{"formula": "amorphous GeSe2", "case": "reaction Se-Se + H2S → Se-SH + H-Se of one molecule with one Se-Se bond, at one 2.34 Å bond picked for a low transition state and for a low product, with the attacked Se bonded to 1 Se and 1 Ge, and the leaving Se to 1 Se and 1 Ge at an angle of 101° to the bond", "xc": "PBE0-D3(BJ) on r2SCAN+rVV10 geometries", "remark": "not checked against measurements; a learned potential made the glass; counted from a lower form of the glass", "pre-reactive complex energy relative to the separated reactants (free molecule and empty glass) [eV]": -0.58}
{"formula": "α-quartz SiO2", "sg": "P3221", "case": "Hf on Si's site next to P on Si's site, charge 0, spin 1/2, about C1 symmetry, nucleus: Si with 4 O at 1.60 to 1.63 Å, 3.14 Å from the atom with the most spin", "xc": "DFT-HSE06", "remark": "this charge is never the stable one", "Voronoi spin population of the atom [electrons]": 0.009, "PAW-sphere s spin population of the atom [electrons]": 0.001, "p-orbital spin population in the atom's PAW sphere [electrons]": 0.003, "d-orbital spin population in the atom's PAW sphere [electrons]": 0.003}
{"formula": "hydroxylated m-HfO2(001) slab with 7.6 bridge-bonded OH per nm² of surface", "case": "N atom (in C11H24N3Zr; bonded to 2 C and Zr) of reacted ZrCp(NMe2)3 (turned into C11H24N3Zr (with H from the slab, on Hf and O)), coverage 0.95 per nm²", "xc": "PBEsol ΔSCF on r2SCAN+rVV10 geometries", "remark": "its lab check passed, but had no case like this; other products may be lower", "N 1s binding energy (referenced to the vacuum level of the adsorbate-free surface, calibrated to one measured line) [eV]": 402.76}
{"formula": "carborundum (SiC)", "sg": "P6_3mc", "case": "Ge substituting for Si at the C-core basal-plane 30° Shockley partial, 4H polytype, Burgers vector 1/3⟨1-100⟩, line along ⟨11-20⟩, glide plane (0001), core structure: glide set, with its core atoms paired along the line, one defect per 12.3 Å of line", "xc": "DFT-r2SCAN", "nearest-neighbour distance of Ge in the bulk, charge state 0 [Å]": 1.95, "net charge on the germanium atom from Löwdin population analysis, for the bulk defect with total charge 0 [e]": 0.89, "V_rel in bulk (charge state 0) [Å^3]": 3.0}